{"formula": "MgZn5O6", "sg": "P-3m1", "case": "-3% uniaxial strain along [11-20], other dimensions held", "xc": "PET-OMAD-S (machine-learned potential)", "strain energy [meV/atom]": 8.829, "uniaxial stress σ (positive in tension) [GPa]": -10.13}